{"compound": "Ga7Te10", "space_group": "R32", "system": "at 300 K", "method": "r²SCAN+rVV10", "phonon frequency below which 50% of the heat is carried [cm⁻¹]": 16, "phonon frequency below which 90% of the heat is carried [cm⁻¹]": 51}
{"compound": "CaF8Mg2V", "space_group": "Cmmm, no. 65", "system": "600 K", "method": "r²SCAN+U", "phonon frequency below which 50% of the heat is carried [cm⁻¹]": 111, "phonon frequency below which 90% of the heat is carried [cm⁻¹]": 287}